Simulation summary

| formula | symmetry | system | method | result | experiment |
|---|---|---|---|---|---|
| In2TeSe2 | Cc | - | r2SCAN+rVV10 | formation energy -0.57 eV/atom | - |
| tetragonal Pa₂SnH₄ | I4/mcm | - | r2SCAN | formation energy -0.42 eV/atom | - |
| orthorhombic In₂SiS₄ | I222 | - | r2SCAN+rVV10 | density 3.53 g/cm³; energy above competing phases 74 meV/atom; cohesive energy 3.86 eV/atom | - |
| orthorhombic ordered CuI₀.₅Br₀.₅ | Pnma | - | r2SCAN+D4 | formation energy -0.24 eV/atom | - |
| monoclinic Li₃NiUO₅ | Cm | - | r2SCAN | density 6.54 g/cm³; energy above competing phases 13 meV/atom; cohesive energy 5.39 eV/atom | - |
| monoclinic CsSr(N₃)Cl₂ | Pm | - | HSE06 | calculated band gap 5.50 eV | - |
| molybdic oxide-II | - | - | r2SCAN+rVV10 | lowest optical vibration 99 cm⁻¹; highest vibration at Γ, with the longitudinal shift 1061 cm⁻¹ | - |
| cubic baria | F4̄3m | - | HSE06 | calculated least direct gap 4.89 eV; density 4.93 g/cm³; energy above competing phases 53 meV/atom | BaO (Fm-3m): density = 5.992 g/cm³; BaO (NaCl type, Fm-3m): smallest direct gap = 3.98 eV (single crystal, 2 K, direct gap at X point) |
| tetragonal Ti₃PdN | I4/mcm | - | r2SCAN+rVV10 | density 6.46 g/cm³; energy above competing phases -21 meV/atom; cohesive energy 5.95 eV/atom; states at Fermi level 0.51 per eV per atom | - |
| orthorhombic KCuThTeS₂ | Cmcm | gap: HSE06, wavelength: 589, thickness: 500 | r2SCAN with independent particles and HSE06's gap, at 589 nm | refractive index at 589 nm, if that lies below the direct gap 2.59; birefringence at 589 nm, if that lies below the direct gap 0.425 | - |
| tetragonal ScZnAl₂ | P4/mmm | - | PBEsol | density 4.13 g/cm³; states at Fermi level 0.31 per eV per atom | - |
| orthorhombic Tl₂Mo₃Te₃ | Cmcm | - | r2SCAN+rVV10 | net magnetic moment 0.00 μB/atom | - |
| rhombohedral Ba₂(BH₄)As | R3m | - | the Wannier-Mott model (on r2SCAN's masses and permittivity) | binding energy of the exciton by the Wannier-Mott model 0.173 eV; radius of the exciton by the Wannier-Mott model 7.8 Å | - |
| YIr2P2 | P-3m1 | - | PBEsol, at 300 K with vibrations | volume at 300 K with vibrations by PBEsol 17.03 Å³ per atom | - |
| LaBiOS2 | P21/m | - | r2SCAN+rVV10 | volume 22.9 Å³/atom | - |
| tetragonal SrPbTi₂O₆ | I4mm | - | r2SCAN | mean electron effective mass 0.77 m_e | - |
| rhombohedral Mg₃GeS₄ | R3m | - | HSE06 | calculated least direct gap 0.53 eV; density 3.12 g/cm³ | - |
| B4 magnesium selenide | - | - | r2SCAN | static dielectric constant 6.7 | - |
| Dy2OSe2 | Pnma | - | r2SCAN | formation energy -2.82 eV/atom | - |
| Na2LuZn3Ge3 | P3m1 | - | r2SCAN | root-mean-square Fermi velocity 5.85 10⁵ m/s; ratio of the middle to the lowest plasma frequency 1.2 | - |
| tetragonal YBe₃Al | I4̄m2 | - | r2SCAN | formation energy -0.17 eV/atom | - |
| Nowotny–Juza lithium zinc phosphide | - | - | DD-r2SCANH with spin-orbit coupling | excess of the least direct gap over the band gap by DD-r2SCANH 0.77 eV | - |
| cubic HgGe₃Te₄ | Pm3̄m | - | r2SCAN+rVV10 | net magnetic moment 0.00 μB/atom | - |
| RhNbO4 | I41md | - | r2SCAN+rVV10 | lowest optical vibration 113 cm⁻¹; highest vibration at Γ, with the longitudinal shift 822 cm⁻¹ | - |
| rhombohedral rubidium germanium triiodide | R3c | - | r2SCAN+rVV10 | calculated Kane energy of the transition across the least direct gap 2.97 eV | - |
| Nb3SbS6 | P-62m | - | r2SCAN | volume 20.5 Å³/atom | - |
| orthorhombic indium oxide iodide | Pmmn | - | r2SCAN+rVV10 | density-of-states mass of the electrons 0.23 mₑ; electron mass in the lightest direction 0.21 mₑ; electron mass in the heaviest direction 0.29 mₑ; electrons' distance to the next band at their edge 2.21 eV; density-of-states mass of the holes 3.49 mₑ; hole mass in the lightest direction 0.37 mₑ | - |
| Cs3AsO4 | R3m | - | r2SCAN | net magnetic moment 0.00 μB/atom | - |
| tetragonal Ca₂ZnWN₄ | I4̄ | - | r2SCAN | volume 15.0 Å³/atom | - |
| CaNbO3 | Imma | - | r2SCAN, for the best-conducting or the mean polarisation | energy of the lowest plasmon for the best-conducting or the mean polarisation 2.22 eV | - |
| RbSbTe2 | Fd-3m | - | r2SCAN+rVV10 | lowest optical vibration -40 cm⁻¹; highest vibration at Γ, with the longitudinal shift 146 cm⁻¹ | - |
| rhombohedral Ca₂YAs₂ | R3̄m | - | r2SCAN | phonon-limited resistivity at 300 K along the best direction in r2SCAN 36.62 μΩ cm; ratio of the highest to the lowest resistivity by direction in r2SCAN 9.9; phonon-limited resistivity at 77 K by Ziman's formula in r2SCAN 9.51 μΩ cm; rise of the phonon-limited resistivity with temperature at 300 K in r2SCAN 0.35 % per K; Drude lifetime of the electrons at 300 K in r2SCAN 27.6 fs; plasma energy in r2SCAN 1.84 eV | - |